First-principles data

When a surface Ir atom (bonded to 9 Ir, and to F of the adsorbate; level with the adsorbate-free surface's top heavy atom; one of 2 alike) beside the adsorbed product of the step WF5* → WF4* + F* (earlier: WF6 dissociates at its bond to F) on bare Ir(111) slab (coverage 0.98 per nm²) is calculated with r2SCAN ΔSCF on r2SCAN+rVV10 geometries (remark: its lab check passed, but had no case like this; the product may have lower forms), the Fermi-referenced Ir 4f7/2 XPS binding energy calibrated to a single measured peak is 60.92 eV, the Ir 4f7/2 binding energy shift relative to the substrate peak is 0.11 eV, the initial-state Ir 4f7/2 chemical shift referenced to the substrate signal is 0.11 eV and the final-state relaxation term in BE(Ir 4f7/2) − BE(substrate Ir 4f7/2) is 0.00 eV.